Simulation summary

rock-salt CHf(110) surface, 11.3 Å film by DFT-PBE (remark: doubtful: it includes the strain energy of another functional's geometry) -> surface energy 3.64 J/m² [experiment: CHf (phase not stated): mean surface energy 2.13 J/m² (1723 K, multiphase equilibrium)]
NTa(10-10) surface (space group P-62m), 7.5 Å film by PET-MAD-S 1.6 (machine-learned potential) -> surface energy 2.86 J/m²
ordered In0.5Ga0.5P(11-20) surface (space group P3m1), 6.1 Å film by MACE-MPA-0 (machine-learned potential) -> surface energy 0.52 J/m²
Hf2N3Ti(10-10) surface (space group P-3m1), 5.5 Å film by PET-MAD-S 1.6 (machine-learned potential) -> surface energy 2.77 J/m²